Ca2 Ga3 Mn1 Pt4 (P-4m2) by DFT-r2SCAN → calculated band-gap energy (incl. SOC) 0.00 eV
Ca1 Hf1 P4 Y2 (P2/m) by DFT-r2SCAN → calculated band-gap energy (incl. SOC) 0.00 eV
Au2 La1 Ni3 (P6/mmm) by DFT-r2SCAN → calculated band-gap energy (incl. SOC) 0.00 eV
Mo1 S8 Ta4 (P-3m1) by r2SCAN+rVV10 → calculated band-gap energy (incl. SOC) 0.00 eV
Au1 S5 Y7 (Cmcm) by DFT-HSE06 → calculated band-gap energy (incl. SOC) 0.00 eV
Co1 Ni1 Th2 (P21/m) by DFT-r2SCAN → calculated band-gap energy (incl. SOC) 0.00 eV
Sn1 Ti1 Zn2 (P4/mmm) by DFT-r2SCAN → calculated band-gap energy (incl. SOC) 0.00 eV
Li2AgBi (F-43m) by DFT-r2SCAN → calculated band-gap energy (incl. SOC) 0.00 eV
Pu3Cl3F5 (P-62m) by r2SCAN+U → calculated band-gap energy (incl. SOC) 0.00 eV
ordered ThSb0.5As0.25P0.25 (P2/m) by r2SCAN+rVV10 → calculated band-gap energy (incl. SOC) 0.00 eV
Ba1 O6 Pd1 Sb1 (P312) by DFT-r2SCAN → calculated band-gap energy (incl. SOC) 0.00 eV
As1 Au1 Bi2 (R3m) by DFT-HSE06 → calculated band-gap energy (incl. SOC) 0.00 eV
Ti2CoIr2AgAl2 (P-4m2) by DFT-r2SCAN → calculated band-gap energy (incl. SOC) 0.00 eV
Cl2 Cu1 I1 (P-1) by r2SCAN+rVV10 → calculated band-gap energy (incl. SOC) 0.06 eV
Bi1 Ni2 Sc2 (P4/mbm) by DFT-r2SCAN → calculated band-gap energy (incl. SOC) 0.00 eV
Ba8 Ir1 Pd1 Pt2 (Cmmm) by DFT-r2SCAN → calculated band-gap energy (incl. SOC) 0.00 eV